DFT results

[r²SCAN + SOC] Li4MoO5 (P-1), electrons: S at carrier concentration 1e+18 cm⁻³ and T = 900 K = -824 μV/K, S at carrier concentration 1e+19 cm⁻³ and T = 900 K = -625 μV/K, S at carrier concentration 1e+20 cm⁻³ and T = 900 K = -427 μV/K, S at carrier concentration 1e+21 cm⁻³ and T = 900 K = -228 μV/K
[HSE06 + SOC] marcasite-type ruthenium ditelluride, p-type carriers: S at carrier concentration 1e+18 cm⁻³ and T = 900 K = 524 μV/K, S at carrier concentration 1e+19 cm⁻³ and T = 900 K = 379 μV/K, S at carrier concentration 1e+20 cm⁻³ and T = 900 K = 196 μV/K, S at carrier concentration 1e+21 cm⁻³ and T = 900 K = 81 μV/K
[HSE06 + SOC] LiBaP (No. 194), free carriers (electrons): S at carrier concentration 1e+18 cm⁻³ and T = 900 K = -687 μV/K, S at carrier concentration 1e+19 cm⁻³ and T = 900 K = -489 μV/K, S at carrier concentration 1e+20 cm⁻³ and T = 900 K = -295 μV/K, S at carrier concentration 1e+21 cm⁻³ and T = 900 K = -130 μV/K
[HSE06 + SOC] Cu2InAlS4 (No. 82), p-type carriers: S at carrier concentration 1e+18 cm⁻³ and T = 900 K = 788 μV/K, S at carrier concentration 1e+19 cm⁻³ and T = 900 K = 590 μV/K, S at carrier concentration 1e+20 cm⁻³ and T = 900 K = 392 μV/K, S at carrier concentration 1e+21 cm⁻³ and T = 900 K = 200 μV/K
[HSE06 + SOC] Bi2ZnF8 (No. 12), free carriers (electrons): S at carrier concentration 1e+18 cm⁻³ and T = 900 K = -773 μV/K, S at carrier concentration 1e+19 cm⁻³ and T = 900 K = -575 μV/K, S at carrier concentration 1e+20 cm⁻³ and T = 900 K = -377 μV/K, S at carrier concentration 1e+21 cm⁻³ and T = 900 K = -184 μV/K
[r²SCAN + SOC] BiP3O9 (C2221), holes (remark: The holes are so heavy that they may hop rather than move in bands, which the calculation assumes): S at carrier concentration 1e+18 cm⁻³ and T = 900 K = 842 μV/K, S at carrier concentration 1e+19 cm⁻³ and T = 900 K = 644 μV/K, S at carrier concentration 1e+20 cm⁻³ and T = 900 K = 445 μV/K, S at carrier concentration 1e+21 cm⁻³ and T = 900 K = 243 μV/K
[HSE06 + SOC] barium orthoborate (Ba3(BO3)2) (No. 167), free carriers (electrons): S at carrier concentration 1e+18 cm⁻³ and T = 900 K = -649 μV/K, S at carrier concentration 1e+19 cm⁻³ and T = 900 K = -453 μV/K, S at carrier concentration 1e+20 cm⁻³ and T = 900 K = -276 μV/K, S at carrier concentration 1e+21 cm⁻³ and T = 900 K = -148 μV/K
[HSE06 + SOC] NbVO5 (P4/nmm), holes: S at carrier concentration 1e+18 cm⁻³ and T = 900 K = 845 μV/K, S at carrier concentration 1e+19 cm⁻³ and T = 900 K = 646 μV/K, S at carrier concentration 1e+20 cm⁻³ and T = 900 K = 448 μV/K, S at carrier concentration 1e+21 cm⁻³ and T = 900 K = 251 μV/K